At the HSE level, Na2BaMg(CO3)2F2 [P-3m1] shows a total magnetic moment per atom of 0.0 μ_B/atom. At the GGA-PBEsol level, RhIrBiSb [P3m1] shows a total magnetic moment per atom of 0.0 μ_B/atom. At the r²SCAN level, MgCl2 [P42/mnm] shows a total magnetic moment per atom of 0.0 μ_B/atom. According to r²SCAN+rVV10, InMo3Se3 [P63/m] has a total magnetic moment per atom of 0.0 μ_B/atom.